Simulation summary

We ran optB88-vdW on Pd incorporated on the Rh sublattice (next to 6 Rh and 6 Ru) in Ru₃RhPt intermetallic (P3m1) (25% Pd doping) and found that its average DOS within approximately ±0.4 eV of the Fermi level is 1.089 states/eV per atom.

When the (100) surface of Au3AgSn2 (Cmcm) (12.0 Å film) is calculated with HSE12s, the calculated E_gap is 0.00 eV.

We ran HSE06 on V6PtGa (Pm-3) and found that its average DOS within approximately ±0.4 eV of the Fermi level is 0.690 states/eV per atom.

When the (100) surface of YVGe (P4/nmm) (7.7 Å film) is calculated with SevenNet-l3i5 (machine-learned potential), the E_surf is 1.39 J m⁻².